Calculated properties

formula & space group & case & functional & remark & γ_surf [J/m^2] \\
\hline
Al2NP & Cm & (010) surface, 3.5 Å film & GGA-PBEsol & - & 0.81 \\
Mo3MnAl2C2 (11-20) & No. 156 & 4.4 Å thick film & HISS & doubtful: it includes the strain energy of another functional's geometry & 2.39 \\
PtAu3 & R-3m & (11-20) surface, 5.7 Å film & HSE & doubtful: it includes the strain energy of another functional's geometry & 1.30 \\
Sc4Pd2Al (0001) & No. 166 & 22.0 Å thick film & PET-OMat-S (machine-learned potential) & - & 0.85 \\
Sc3Zn4Si2 (10-10) & No. 189 & 16.7 Å thick film & GGA-PBEsol & - & 1.71 \\
SrAg2Te2 & C2/c & (001) surface, 10.1 Å film & SevenNet-0 (machine-learned potential) & - & 0.15 \\
Sn2Ge3Te5 & Cm & (010) surface, 4.3 Å film & GGA-PBEsol & - & 0.28 \\
Ti2Ni3Si4 & Cmce & (110) surface, 4.7 Å film & WC & doubtful: it includes the strain energy of another functional's geometry & 2.23 \\
AuAl (001) & No. 129 & 21.0 Å thick film & r²SCAN+D4 & - & 1.19 \\
Mg2CuInS4 (100) & No. 121 & 11.2 Å thick film & PET-OMat-S (machine-learned potential) & - & 1.02 \\
SrSnS2 (010) & No. 8 & 8.8 Å thick film & MS2 & doubtful: it includes the strain energy of another functional's geometry & 0.30 \\
phi-AgIn2 (100) & No. 140 & 13.6 Å thick film & vdW-DF-cx & doubtful: it includes the strain energy of another functional's geometry & 0.88 \\
CePtSi (100) & No. 109 & 4.1 Å thick film & GAM & doubtful: it includes the strain energy of another functional's geometry & 1.14 \\
LaPt2Ge (110) & No. 62 & 7.7 Å thick film & HSE & doubtful: it includes the strain energy of another functional's geometry & 1.12 \\
BaFeSi3 (100) & No. 107 & 8.5 Å thick film & HISS & doubtful: it includes the strain energy of another functional's geometry & -0.59 \\
BaLaNiRuO6 (100) & No. 82 & 5.5 Å thick film & r²SCAN & doubtful: the run may have ended in a false, metastable or unconverged electronic or spin state & 1.23 \\
BaIn (001) & No. 63 & 8.2 Å thick film & r²SCAN & - & 0.50 \\
Fe5CoPt4 & Pmmm & (110) surface, 6.5 Å film & r²SCAN & doubtful: this method may have relaxed the cell to another structure than the given one & 1.86 \\
NbP2 (niobium diphosphide) & No. 12 & (010) slab, 8.1 Å thick film & r²SCAN & - & 1.90 \\
ordered Cd0.5Zn0.5S (110) & No. 31 & 13.7 Å thick film & r²SCAN & - & 0.41 \\
Ni5Ge & C2/m & (100) surface, 14.7 Å film & HSE & doubtful: it includes the strain energy of another functional's geometry & 1.68 \\
AuBiTe (001) & No. 198 & 10.3 Å thick film & HSE & doubtful: it includes the strain energy of another functional's geometry & 0.22 \\
Ti2VFe (110) & No. 123 & 6.2 Å thick film & GGA-PBEsol & doubtful & 2.42 \\
Ag6ZnSn2 (110) & No. 71 & 5.7 Å thick film & HSE & doubtful: it includes the strain energy of another functional's geometry & 0.39 \\
Ta2Ru5As (100) & No. 55 & 10.8 Å thick film & PET-MAD-S 1.6 (machine-learned potential) & - & 2.72 \\
ZrRhAu (100) & No. 107 & 8.5 Å thick film & HISS & doubtful: it includes the strain energy of another functional's geometry & 2.12 \\
BaSr5O6 (010) & No. 12 & 11.0 Å thick film & SevenNet-l3i5 (machine-learned potential) & - & 1.14 \\
Ba3Ca & P-6m2 & (11-20) surface, 8.4 Å film & HSEsol & doubtful: it includes the strain energy of another functional's geometry & 0.34 \\
half-Heusler TaCoSn (110) & - & 4.2 Å thick film & PET-OMat-S (machine-learned potential) & - & 1.84 \\
LaRhNiAl2 (100) & No. 129 & 8.5 Å thick film & MACE-MPA-0 (machine-learned potential) & - & 1.20 \\
ZrRuCoGa (110) & No. 216 & 4.3 Å thick film & GGA-PBEsol & - & 2.00 \\
Hf2FeIn & P4/mmm & (110) surface, 6.4 Å film & HSE & doubtful: it includes the strain energy of another functional's geometry & 1.70 \\